DFT results

Q: What does DFT-LDA give for Be3MgO4 (space group Pm) (remark: doubtful)?
A: The hole effective mass (harmonic mean over directions) is 2.286 m_0.

Task: estimate the GLLB-SC result for Pb$_{3}$SnO$_{4}$ (space group P4mm).
Answer: calculated direct band gap 3.216 eV

Task: estimate the DFT (PBEsol) result for Hg$_{2}$Zn$_{3}$S$_{2}$Se$_{3}$ (space group R3m).
Answer: unit-cell parameter a 4.036 Å, unit cell dimension c 50.16 Å, D$_{calc}$ 6.326 g/cc and mean nearest-neighbour (NN) spacing 2.434 Å

Q: What does r2SCAN meta-GGA give for a two-dimensional (2D) nanosheet of cadmium(II) iodide (biaxially strained in plane by +4%)?
A: The ionization potential (IP) is 6.94 eV.

Q: What does rVV10 give for CdCl2-type CoCl2 (space group R-3m) (+0.8% uniaxial strain along [11-20])?
A: The largest atomic spin magnetic moment is 2.505 Bohr magnetons, the strain energy is 0.226 meV atom⁻¹ and the uniaxial stress (+ tensile, − compressive) is 0.427 GPa.
Experimentally, unstrained CoCl2 (rhombohedral, R-3m) has an ordered moment of 3.1 μB (for Co, neutron diffraction).

Task: estimate the r2SCAN+rVV10 result for TaSn$_{3}$Se$_{8}$ (space group P2/m) (+1% (010) biaxial strain).
Answer: density of states within about 0.4 eV of the Fermi energy 0.174 states/eV per atom

Task: estimate the r2SCAN meta-GGA result for Rb$_{3}$CdNi$_{2}$F$_{9}$ (space group P4/mmm).
Answer: magnetic moment per atom 0.00 μB per atom

Q: What does r2SCAN meta-GGA give for Ga2Al3P4As (space group R3m)?
A: The hole effective mass (harmonic mean over directions) is 0.330 m_0.